Simulation summary

With ωB97M-V//ωB97X-D3(BJ), we obtain for the unimolecular gas-phase decomposition of GeF(NH2)2 to GeF(NH2) + NH2 (remark: not checked against measurements) a bond dissociation energy (BDE) at 0 K of 1.30 eV.
Calculations on Al(CH3CH(CH2)CH3)3F adsorbed on Al/Rh-terminated RhAl(110) with rev-vdW-DF2 yield a total net Bader charge summed over the adsorbate atoms of -0.75 e, a Δφ on adsorption at 1.77 nm² per adsorbate of -0.27 eV and a highest adsorbate normal-mode frequency (harmonic approximation) of 3003 cm^-1.
With HSE06 on r2SCAN geometries, we obtain for an O atom (bonded to 2 In and 1 Ga at 1.85 to 2.13 Å) in non-crystalline InGaZnO4 formed by cooling at 3 kelvin per picosecond (undefected host, quenched structure no. 8) (remark: such values missed their lab check; a learned potential made the glass) a NQCC C_Q for ¹⁷O of 3.39 MHz.
With rev-vdW-DF2, we obtain for vacancy–substitutional complex V_Se–Re_Mo in a freestanding 2H-MoSe2 sheet (remark: not checked against measurements) a formation energy when neutral (from hcp Re, bcc Mo and solid Se) of 3.81 eV.